Calculated properties

GGA-PBEsol run on diamond-cubic Ge, Pt interstitial, neutral (remark: from a small supercell, whose images affect the defect strongly; the host's gap nearly or wholly closes in this functional; rough, as an atom is too loosely held to be harmonic; sensitive to a small gap between the defect's levels) finished: spring constant along the Pt–Ge axis for each of the 6 nearest Ge atoms = 4.7 eV/Å²